DFT results

At the r2SCAN meta-GGA level, Mg4Ni3In (No. 123) shows a density of 5.163 g/cm^3, a nearest-neighbor distance averaged over all atoms of 2.686 Å, a cell length a of 4.133 Å, a c-axis length of 7.307 Å and a first-shell ⟨d⟩ at the Ni site of 2.803 Å.

At the HSE06 hybrid DFT level, lithium monouranate (No. 139) shows a theoretical VBM–CBM gap of 4.2 eV.

According to r2SCAN meta-GGA, Ir2Ga5 (No. 15) has a density of 10.73 g/cm^3, a nearest-neighbor distance averaged over all atoms of 2.510 Å, a cell length a of 13.12 Å, a unit-cell parameter b of 4.777 Å, a c-axis length of 7.463 Å and a cell angle beta (conventional cell) of 104.1 °.

At the r2SCAN meta-GGA level, Heusler NbCo2Al (Fm-3m) shows a ΔE_f of -0.5 eV per atom.

At the evGW@r²SCAN level, Ag3GeF7 (No. 160) shows a theoretical VBM–CBM gap of 4.3 eV.

At the HSE06 hybrid DFT level, Hf2MnTe4 (No. 12) shows a maximum site-projected spin moment of 4.334 μB.

According to PBEsol+D3, Cs3KRb2S6 (No. 44) has a theoretical E_g (direct) of 2.059 eV.

At the r2SCAN meta-GGA level, TiCo2PtSi5 (No. 156) shows a ΔE_f of -0.5 eV per atom.